Calculated properties

DFT-r2SCAN predicts that a Pt/amorphous SiO$_{2}$ gate stack (remark: a learned potential made the glass) has an effective work function (EWF) of 5.11 eV, a vacuum work function of the electrode cleaved from the insulator of 5.38 eV and a rigid work of separation of 0.415 J/m².

DFT-r2SCAN predicts that a FeIr/amorphous Al$_{2}$O$_{3}$ gate stack (remark: a learned potential made the glass; this method failed a lab check: effective work function on HfO₂) has an effective work function (EWF) of 4.79 eV.